DFT results

Within r2SCAN+rVV10//rev-vdW-DF2, Ni(cyclo[CCHCHCHCH])(NO) on Ni2Al3(10-11) (Al termination) (remark: the same calculation in rev-vdW-DF2 missed its lab check; some starts fell apart, so it may be short-lived) is found to have an E_f [Ni(s)/CH4(g)/NH3(g)/H2O(g)/H2(g) references] of 7.21 eV.

Pd on Zr's site in monoclinic ZrO2 (space group P21/c) (charge +1, spin 1/2, about C1 symmetry, nucleus: O with 3 Zr at 2.05 to 2.21 Å, 2.76 Å from the atom with the most spin) was studied in PBEsol on HSE06 geometries (remark: a lower, rearranged state exists; the sign means little, as η is near 1), where its eQV_zz/h at the ¹⁷O nucleus equals 1.10 MHz.

A Ti interstitial defect (Ti_i) in Al7BN8 (space group Cm) (atomically ordered alloy) was studied in DD-RSH-CAM (remark: a lower state may be missing; the guest may have taken a host atom's site; less sure for a partly filled d or f shell; this method missed its lab check), where its trap level Et − Ev (2+/4+) equals 1.96 eV, its trap depth Ec − Et (2+/4+) equals 3.94 eV, its trap level Et − Ev (1+/2+) equals 3.28 eV, its trap depth Ec − Et (1+/2+) equals 2.61 eV, its trap level Et − Ev (0/1+) equals 4.25 eV and its trap depth Ec − Et (0/1+) equals 1.64 eV.

Ir_i in amorphous Sc2O3 (lowest-energy site per supercell, averaged over supercells) was studied in HSE06 on r2SCAN geometries (remark: not checked against measurements; a learned potential made the glass), where its trap level Et − Ev (2+/3+) equals 2.44 eV, its trap level Et − Ev (1+/2+) equals 2.57 eV and its trap level Et − Ev (1−/1+) equals 3.60 eV.

Within r2SCAN+rVV10, the reaction O-H* + BCl3 + H2O → O-BCl2* + HCl + H2O (first ligand exchange) on α-cristobalite SiO2(101) with 4.9 single silanols per nm² (1.63 nm² cell) is found to have a zero-point correction to the activation barrier (from an intermediate) of -0.09 eV, a zero-point energy correction to the transition-state energy relative to the separated reactants of 0.05 eV, a zero-point correction to the co-adsorption energy of both molecules before reaction of 0.14 eV and a ΔE_ZPE of reaction, separated products minus separated reactants of -0.10 eV.

the pre-reactive complex for the oxidative addition reaction Rh(CH2CHCH2)(CO) + N2H4 → Rh(CH2CHCH2)(NH2)2(CO) in the gas phase (2S+1 = 1) was studied in ωB97M-V//ωB97X-D3(BJ) (remark: not checked against measurements), where its enthalpy minus the summed enthalpies of the isolated reactants, all at 298 K equals -119.1 kJ/mol.

the reaction H2O* + O* → 2 OH* on Si-terminated Mo3Si(110) precovered with 11.8 O per nm² (slab cell with a surface area of 1.35 nm²) was studied in r2SCAN+rVV10//rev-vdW-DF2 (remark: the same calculation in rev-vdW-DF2 missed its lab check on clean surfaces' barriers; the layer has a lower arrangement that the search missed; the surface itself rearranges; the layer rearranges into a higher form than its reference, and a lower one may exist; the top lies below the separated reactants or products), where its TS energy shift, covered minus clean surface, gas-referenced equals -0.49 eV.

A H–Zr defect pair (H_i–Zr_Al) in alpha-aluminum(III) oxide (space group R-3c) (charge -1, spin 1/2, about C1 symmetry, nucleus: Al with 6 O at 1.82 to 1.98 Å, 3.63 Å from the atom with the most spin) was studied in DD-PBE0 on HSE06 geometries (remark: the isotropic part lacks core polarization), where its a_iso(²⁷Al) equals 16.4 MHz and its ²⁷Al dipolar hyperfine coupling b (A∥ = a_iso + 2b) equals 0.85 MHz.

Within rev-vdW-DF2, an ordered monolayer of the thiol C11H25NS (R-SH → RS* + ½ H2, R = 11-aminoundecyl) on clean (100) facet of TiN (molecular coverage 3.2 nm⁻², 2 per periodic cell) is found to have a count of tail torsion angles in the gauche state of 0 per cell, a mean count of surface attachment bonds of 2 per molecule and a bond length ⟨r(S_mol–Ti_surf)⟩ of 2.63 angstrom.

the surface step SiBr3N(CH3)2* → N(CH3)2* + SiBr3* on molybdenum/silicon-terminated tetragonal MoSi2(110) was studied in harmonic transition-state theory on rev-vdW-DF2 (remark: this method missed its lab check on barriers; only an estimate, as no saddle converged), where its common logarithm of the rate constant of the back reaction in s⁻¹ per site, at 300 °C and unit coverages equals 2.2 and its log10 of the reaction probability per incident gas molecule at 300 °C equals 0.0.

Within r2SCAN on HSE06 geometries, Al on Hf's site next to La on Hf's site in monoclinic HfO2 (space group P21/c) (charge -1, spin 1/2, about C1 symmetry, nucleus: O with 1 O at 2.11 Å and 3 Hf at 2.12 to 2.15 Å, 2.11 Å from the atom with the most spin) (remark: this charge is never the stable one; in a test radical the isotropic part was over 25% off the all-electron value) is found to have an a_iso(¹⁷O) of -96.8 MHz and a ¹⁷O dipolar hyperfine coupling T (A∥ = a_iso + 2T) of -76.9 MHz.

An O atom (bonded to 1 In and 2 Ga at 1.81 to 2.13 Å) in amorphous indium gallium oxide with an atomic In:Ga ratio of 3:1 (quenched structure 8, no defects) was studied in r2SCAN with semicore states (remark: such values missed their lab check; a learned potential made the glass), where its ¹⁷O quadrupole coupling C_Q (eQV_zz/h) equals 6.12 MHz.

The reaction Ca-O + H2 → Ca-H + H-O of one molecule with one Ca-O bond in CaMgSi2O6 (amorphous) (representative site with a 2.36 Å Ca–O bond, target Ca bound to 6 O, leaving O bound to 1 Si, 1 Mg and 1 Ca inclined at 104° and 129° to the bond) was studied in transition-state theory on r2SCAN+rVV10 (remark: not checked against measurements; a learned potential made the glass; the attacked bond doesn't fully break; no tunnelling or back reaction), where its log10 of the frequency factor in s⁻¹ at 25 °C, zero-point term included equals 12.2, its log10 of the frequency factor in s⁻¹ at 400 °C, zero-point term included equals 12.1 and its log10 of the frequency factor in s⁻¹ at 900 °C, zero-point term included equals 12.0.

the surface reaction SiClF3_ad → SiF3_ad + Cl_ad on Si-terminated WSi2(112) (tetragonal phase) in the presence of 9.6 coadsorbed F per nm² (slab cell with a surface area of 1.24 nm²) was studied in optB88-vdW//rev-vdW-DF2 (remark: not checked against measurements; the surface itself rearranges; the layer rearranges into a higher form than its reference, and a lower one may exist; an adsorbed state may be short-lived; may include a further rebuilding of the surface), where its ΔrE for separately adsorbed species equals 0.27 eV.

Within r2SCAN-D4//ωB97X-D3(BJ), the reactant complex of the gas-phase ligand exchange MoO2I2 + Al(N(CH3)2)3 → MoO2(N(CH3)2)I + Al(N(CH3)2)2I (2S+1 = 1) (remark: not checked against measurements) is found to have an enthalpy minus the summed enthalpies of the isolated reactants, all at 298 K of -120.8 kJ/mol.

A Bi-for-Ta substitution (Bi_Ta) in TaN (tantalum(III) nitride) (space group P-62m) (lowest of the nonequivalent sites, elemental-reference or zero-vacancy-energy bounds for the rich limits, equilibrium with other compounds disregarded) was studied in r2SCAN (remark: not checked against measurements; may not be converged with the cell's size), where its heat of solution of bulk bismuth at the Ta-rich limit equals 5.55 eV and its heat of solution of bulk bismuth at the N-rich limit equals 2.85 eV.